Computed values

With r2SCAN+rVV10, we obtain for SnGeSi10 in Cm a calculated widest band gap in the vicinity of the Fermi level of 0.330 eV and a calculated energy gap between occupied and unoccupied states of 0.330 eV.
With HSE06, we obtain for a nanosheet of Al4PN3 an ionization potential of 5.4 eV.